CDy3Sn in Pm-3m; DFT (r2SCAN); critical temperature Tc (Coulomb pseudopotential μ* = 0.10, 4f moments excluded) 0.00 K; critical temperature Tc (Coulomb pseudopotential μ* = 0.16, 4f moments excluded) 0.00 K
Zn3FeInO6 in R3m; r²SCAN+U (remark: without LO-TO splitting); maximum zone-center phonon frequency (no LO-TO splitting) 636 cm⁻¹
Ga2O8Si2Sr in C2/c; DFT (r2SCAN); highest longitudinal-optic (LO) polar mode frequency 1101 cm⁻¹
AlCuSe4Si in I-4, holes; r²SCAN + SOC; Seebeck coefficient (1e+18 cm⁻³ doping, 900 K) 837 μV/K; Seebeck coefficient (1e+19 cm⁻³ doping, 900 K) 638 μV/K; Seebeck coefficient (1e+20 cm⁻³ doping, 900 K) 440 μV/K; Seebeck coefficient (1e+21 cm⁻³ doping, 900 K) 240 μV/K
FeNbTe3 in P2_1/m, at a temperature of 600 K; r²SCAN+rVV10; lattice thermal conductivity along the a axis within a single 100 nm grain 0.56 W/m-K; intragrain lattice thermal conductivity along b for a grain size of 100 nm 3.0 W/m-K; lattice thermal conductivity along the c axis within a single 100 nm grain 1.6 W/m-K
KZnAs in P63/mmc; r²SCAN and r²SCAN+rVV10; static relative permittivity 11.6
Cu7Pt in Fm-3m; DFT (r2SCAN); Pt-projected ⟨ωph⟩ 128 cm⁻¹; Cu-projected ⟨ωph⟩ 168 cm⁻¹
AgAsBaS3 in C2/m; r²SCAN+rVV10 (remark: has imaginary modes; without LO-TO splitting); maximum zone-center phonon frequency (no LO-TO splitting) 409 cm⁻¹
K2TeS3 in P21/c; r²SCAN+rVV10; root-mean-square displacement of K along one axis at 298 K 0.168 angstrom; root-mean-square displacement of Te along one axis at 298 K 0.152 angstrom; root-mean-square displacement of S along one axis at 298 K 0.162 angstrom
Br6Ca2Ge in P-31m, at a temperature of 300 K; r²SCAN+rVV10; 50% quantile of the κL-weighted phonon frequency distribution for a 100 nm grain size 38 cm⁻¹; 90% quantile of the κL-weighted phonon frequency distribution for a 100 nm grain size 88 cm⁻¹
lanthanum sesquisulfide in Pnma, at a temperature of 300 K; r²SCAN+rVV10; lattice thermal conductivity along the a axis within a single 100 nm grain 1.9 W/m-K; intragrain lattice thermal conductivity along b for a grain size of 100 nm 2.9 W/m-K; lattice thermal conductivity along the c axis within a single 100 nm grain 1.6 W/m-K
cubic cesium manganese trichloride; hybrid DFT (HSE06); electronic contribution to the dielectric constant 3.15; refractive index (RI) 1.78; linear birefringence 0.000; sub-bandgap reflectance 0.078; electronic part of the polarisability (αel) 13.2 Å³ per formula unit [lab value: CsMnCl3 (I, R-3m): refractive index = 1.7197 (at 629 nm, along c)]
X1-holmium monosilicate, at a temperature of 600 K; DFT (r2SCAN); ω at 50% κph accumulation 58 cm⁻¹; ω at 90% κph accumulation 382 cm⁻¹
Ba3O9Sn2Ti in P-3m1, at a temperature of 600 K; DFT (r2SCAN); phonon thermal conductivity along the a axis 3.5 W/m-K; lattice thermal conductivity along [010] 3.5 W/m-K; c-axis lattice thermal conductivity 3.5 W/m-K
BCu2GaSe4 in I-4; DFT (r2SCAN); strongest infrared line wavenumber 532 cm⁻¹; highest infrared intensity among the vibrational modes 682 km/mol; total infrared absorption intensity 1575 km/mol; highest longitudinal-optic (LO) polar mode frequency 543 cm⁻¹
As2CuO2Y2Zn in P-4m2, at a temperature of 300 K; DFT (r2SCAN); 50% quantile of the κL-weighted phonon frequency distribution for a 100 nm grain size 101 cm⁻¹; 90% quantile of the κL-weighted phonon frequency distribution for a 100 nm grain size 460 cm⁻¹